| compound | symmetry | method | calculated lowest direct band-gap energy E_dir [eV] |
|---|---|---|---|
| orthorhombic InPS3 | Cmc2_1, #36 | r²SCAN+D3(BJ) | 1.205 |
| monoclinic HgO6Zn5 | C2/m, #12 | N12-SX | 1.174 |